DFT results

Crystal	Case	Method	Remark	Result
interstitial O atom in the vicinity of the a-ZrO2/a-Al2O3 interface	4.3 Å into the amorphous ZrO2 from interface 1, bonded to 1 O + 2 Zr at charge +2, bonded to 3 Zr at charge -2	TASK	one site in one model; the glass itself may hold the carrier; its depth differs with its charge; the same calculation in HSE06 missed its lab check	(0/-2) charge transition level above the VBM of amorphous ZrO2 0.99 eV
an O vacancy with added N near the interface of amorphous ZrO2 on amorphous SiO2	0.3 Å into the amorphous ZrO2 from interface 1	HISS	one site in one model; the passivant doesn't stay bonded at the defect; the defect moves or rebonds away from this site; includes a wider rearrangement of the stack; an unsure charge correction; the same calculation in HSE06 missed its lab check	(+5/+3) charge transition level above the VBM of amorphous ZrO2 1.14 eV